Task: estimate the r²SCAN+rVV10 result for an MFM capacitor at V = 0 (film: Pca21 Hf0.5Zr0.5O2 (001), both electrodes: IrO2 (100) with O termination) (8 cation planes thick, ordered alloy, rutile IrO2 strained to fit the film, abrupt single-domain model, polarization counted from cubic fluorite, with 1/2 O added and 1/2 H added for each outermost cation at its top interface, polarized away from the top interface, at the interface that the polarization points toward) (remark: not checked against measurements; the film reconstructed here).
Answer: areal density of Zr(film)–O(electrode) contacts 6.3 per nm², smallest interatomic separation between film-side Zr and electrode-side O 2.06 Å, mean separation of film Zr and electrode O atoms in contact across the interface 2.26 Å, areal density of Hf(film)–Ir(electrode) contacts 6.3 per nm², smallest interatomic separation between film-side Hf and electrode-side Ir 2.69 Å and mean separation of film Hf and electrode Ir atoms in contact across the interface 3.24 Å